Computed values

MoSi2-type TaNi2 / r2SCAN / theoretical density: 12.80 g cm⁻³ / cohesive energy (E_coh): 6.07 eV/atom / total density of states (TDOS) at E_F: 0.39 per eV per atom